Calculated properties

Hf₃S₅Se (space group P3m1, trigonal), point defect P_S (site 1 of 5), substituted fraction x = 1/20
functional: DFT (PBE)
remark: doubtful: it includes the strain energy of another functional's geometry
substitution energy: 2.4 eV